DFT (r2SCAN) gives Ga$_{2}$PdIrSr (space group P4/nmm) a free-carrier plasma frequency of 4.32 eV, a √⟨v_F²⟩ of 5.27 ×10⁵ m/s, a product of electrical resistivity ρ and carrier mean free path λ of 14.6 ×10⁻¹⁶ Ω m², a minimum plasma energy ħω_p of 3.56 eV, a Drude plasma energy (maximum over directions) of 4.65 eV and a resistivity scaling figure of merit ρλ for the best axis of 12.4 ×10⁻¹⁶ Ω m².

DFT (r2SCAN) predicts that Sn$_{4}$Cu$_{3}$IrLa$_{2}$ (space group P$\bar{4}$m2) has an average La Bader charge of 1.55 e, an average Ir Bader charge of -1.35 e, an average Cu Bader charge of -0.40 e and an average Sn Bader charge of -0.13 e.

DFT (r2SCAN) predicts that Ir-193 Mossbauer data on In$_{6}$IrSr (space group P4/mmm) has an isomer shift at Ir nuclei with respect to a metallic Ir absorber of -0.39 mm/s.

hybrid DFT (HSE06) gives C16H15BrN2O2 (space group Cc) a computed minimum direct energy gap of 2.13 eV and a computed E$_{g}$ (with SOC) of 2.13 eV.

r2SCAN+rVV10 predicts that AlY$_{4}$Te$_{3}$ (space group Cmmm) has a G-modulus of 31.9 GPa, an E-modulus of 81.3 GPa, a ν of 0.27, a density of 5.51 g/cm^3, a hydrostatic bulk modulus of 59.7 GPa and a universal anisotropy index A^U of 2.2.

r2SCAN shifted to the HSE06 gap gives Li4GdTcO6 (space group C2) a long-wavelength index of refraction of 2.11, a high-frequency relative permittivity of 4.46, a real part of the complex refractive index at 589 nm of 2.28, a static electronic birefringence of 0.254, a Δn(589 nm) of 1.210 and an optical absorption edge at 1 μm⁻¹ (direct transitions only) of 1.92 eV.

r2SCAN+U gives ZnV$_{3}$O$_{13}$P$_{3}$ (space group P2$_{1}$) a hole eff. mass (b direction) of 5.0 m0.

DFT (r2SCAN) predicts that AuCuCa$_{3}$ (space group C2/m) has a C11 of 49.1 GPa, a C12 of 30.2 GPa, a C13 of 18.6 GPa, a C22 of 50.4 GPa, a C23 of 32.6 GPa and a C33 of 54.9 GPa.